DFT results

According to r2SCAN+D3(BJ)-ATM, Al2AuAgSc2 (P3, No. 143) (remark: doubtful) has an energy of mixing from ScAuAl and ScAgAl in the P-62c structure of 1.557 meV/atom.